| Formula | System | Method | Remark | Net Ir growth per cycle (300 °C) [atoms/nm²] | Net Ir growth per cycle (400 °C) [atoms/nm²] |
|---|---|---|---|---|---|
| thermal ALD of iridium from cyclopentadienylbis(ethylene)iridium(I) and H2O on Ir(211) | doses: 10 Pa for 2 s then 100 Pa for 10 s, with 5 s purges | a mean-field microkinetic model on rev-vdW-DF2 (worse than guessing on published processes) | this model missed its lab check; every site acts as a step edge in the model; the precursor already loosens a ligand as it lands; the model has no sink for the precursor's carbon, so any that stays limits growth; self-limited growth | 8.5 | 3.9 |